Computed values

Within GGA-PBEsol, ZnHg₂Te₃ (space group #119) is found to have a GH of 16.49 GPa, an isotropic Young's modulus in the Voigt–Reuss–Hill (VRH) scheme of 44.03 GPa, an elastic tensor component C11 of 70.27 GPa, an elastic tensor component C12 of 24.98 GPa, an elastic tensor component C13 of 37.89 GPa and an elastic tensor component C33 of 58.00 GPa.
Within PET-OMAD-S (machine-learned potential), AuMg₂Ba (space group #160) is found to have a GH of 11.21 GPa, an isotropic Young's modulus in the Voigt–Reuss–Hill (VRH) scheme of 29.86 GPa, an elastic tensor component C11 of 54.90 GPa, an elastic tensor component C12 of 33.39 GPa, an elastic tensor component C13 of 17.33 GPa and an elastic tensor component C33 of 34.56 GPa.
Within PET-OMat-S (machine-learned potential), Sn₃Ge₂Si (space group #119) is found to have a GH of 29.52 GPa, an isotropic Young's modulus in the Voigt–Reuss–Hill (VRH) scheme of 73.26 GPa, an elastic tensor component C11 of 91.57 GPa, an elastic tensor component C12 of 16.41 GPa, an elastic tensor component C13 of 33.55 GPa and an elastic tensor component C33 of 73.91 GPa.
Within MACE-MPA-0 (machine-learned potential), NbTaIn₂O₈ (space group #5) is found to have a GH of 61.35 GPa, an isotropic Young's modulus in the Voigt–Reuss–Hill (VRH) scheme of 162.4 GPa, a highest phonon frequency at q = 0 for the cell used in the calculation of 800.5 cm⁻¹, an energy relative to the composition-weighted average of InTaO₄ and InNbO₄ in their C2 forms of 1.880 meV/atom, a Hill-averaged Poisson ratio of 0.324 and a longitudinal acoustic velocity (polycrystalline average) of 5.827 km/s.